DFT results

The (041) surface of Be2Ge3O8 (space group Pmn21) was studied in r²SCAN, where its surface energy equals 1.33 J m-2.
Within r²SCAN, PbTi$_2$SnO$_6$ (space group R3m) is found to have a ΔE$_f$ of -2.50 eV atom⁻¹.
The (001) surface of orthorhombic SrSnO3 (space group Pnma) was studied in r²SCAN, where its surface energy equals 1.33 J m-2.
The (20-1) surface of MgIn4Se7 (space group P21) was studied in r²SCAN, where its ionisation energy equals 5.76 eV.
Cu$_3$Ga$_2$AlO$_6$ (space group P6$_3$/mcm) was studied in r²SCAN+U, where its crystallographic density D$_x$ equals 5.92 g/cm^3 and its signed distance to the hull of all other phases (positive above) equals 5 meV atom⁻¹.
Within HSE, Ta$_3$O$_6$(BO$_3$) (space group Imma) is found to have a calculated smallest direct band-gap energy E$_g$,dir of 4.08 eV, a crystallographic density D$_x$ of 6.60 g/cm^3 and a signed distance to the hull of all other phases (positive above) of 57 meV atom⁻¹.
Within r²SCAN, Al$_6$WO$_{12}$ (space group R$\bar{3}$) is found to have a ΔE$_f$ of -2.81 eV atom⁻¹.
The (101) surface plane of ZrTe$_2$Se (space group P2$_1$/m) was studied in r²SCAN+D4, where its surface energy equals 0.19 J m-2.
Within r²SCAN, MgZn$_2$O$_3$ (space group Immm) is found to have a crystallographic density D$_x$ of 5.85 g/cm^3 and a signed distance to the hull of all other phases (positive above) of 64 meV atom⁻¹.
Within AMSET without the carriers' screening of phonons (r²SCAN's bands fitted to HSE06's, with spin-orbit coupling), γ′-GaSe (temperature: 900, bands: hse06, carriers: holes, doping: 19) is found to have an AMSET-calculated hole mobility μ$_h$ at 900 K of 7 cm²/(V s), a hole drift mobility along the second-best axis at T = 900 K from AMSET of 3 cm²/(V s), a ratio of POP to total scattering rate for holes in the pristine crystal at T = 900 K of 86 %, a 1/τ$_{POP}$ (holes, pure crystal, 900 K) of 218.0 per ps, a μ$_h$ (p = 10¹⁹ cm⁻³, 900 K, AMSET) of 6 cm²/(V s) and a hole conductivity σ$_p$ from AMSET (10¹⁹ holes/cm³, 900 K) of 10 S/cm.
KAlTi$_7$O$_{16}$ (space group Pm) was studied in B3LYP, where its static ε$_r$ equals 18.8.
SrY3Te3I2 (space group P3m1) was studied in r²SCAN+rVV10, where its bulk modulus equals 31 GPa.
Within GGA-PBEsol, HfP (space group P$\bar{6}$m2) is found to have a bulk modulus of 147 GPa.
Within r²SCAN+U, Li2HfMoO6 (space group R3) is found to have a modulus of rigidity (G) of 75 GPa and an E-modulus of 185 GPa.
Within Boltzmann equation in PET-MAD, on a structure that the potential relaxed and DFT didn't, CuPdO$_2$ (space group I4$_1$22) (temperature: 300) is found to have a proportion of lattice thermal conductivity due to interband phonon tunnelling at room temperature (Boltzmann transport, machine-learned interatomic potential) of 0.93 %, a 4-phonon scattering normalised by total scattering for heat-transporting modes at room temperature (phonon Boltzmann equation, MLFF) of 14.0 %, a mean free path above which phonons carry half of the heat at room temperature (Boltzmann transport, machine-learned potential) of 105.2 nm, a κ$_{lat}$ (a axis, 300 K, MLIP-BTE) of 32.61 W/m·K, a lattice thermal conductivity κ$_b$ at room temperature from BTE calculations with an ML potential of 32.61 W/m·K and a lattice thermal conductivity along the c axis at room temperature (BTE, MLIP) of 28.11 W/m·K.
LiHfZrRh$_2$CuSn$_2$ (space group R3m) was studied in r²SCAN+rVV10, where its magnetic moment equals 0.00 μ_B/atom.
8H-SiC (space group P6$_3$mc) was studied in G₀W₀@r²SCAN, where its calculated G0W0+SOC direct band gap equals 4.80 eV and its calculated E$_g$,dir − E$_g$ (G0W0+SOC) equals 1.28 eV.
Within r²SCAN, with independent particles, ordered BaSb$_{1.5}$As$_{0.5}$ (space group Pm) is found to have an extinction coefficient k of the film at 365 nm of 2.02 and a 365 nm refractive index (RI) of the film of 2.54.
alpha-Fe$_2$O$_3$ was studied in r²SCAN, where its ΔE$_f$ equals -1.69 eV atom⁻¹. As measured, it has a formation enthalpy of -824.2 kJ/mol (haematite, 298.15 K).
Nb2O3F3 (space group I213) was studied in r²SCAN, where its crystallographic density D$_x$ equals 3.87 g/cm^3, its signed distance to the hull of all other phases (positive above) equals -29 meV atom⁻¹, its atomization energy per atom equals 6.14 eV atom⁻¹ and its N(E$_F$) equals 0.20 per eV per atom.
CrPO$_4$ (space group Cmmm) was studied in r²SCAN+U, where its calculated energy gap equals 2.71 eV.
Within r²SCAN, Cs$_6$Rb$_3$AuO (space group Cmcm) (no spin) is found to have a volume of 75.6 Å³/atom.
WBO$_4$ (space group I4$_1$/amd) was studied in r²SCAN+U, where its ΔE$_f$ equals -2.31 eV atom⁻¹.
Within r²SCAN, the (100) surface plane of AgSi$_2$As$_3$ (space group Cmc2$_1$) is found to have a surface energy of 0.48 J m-2.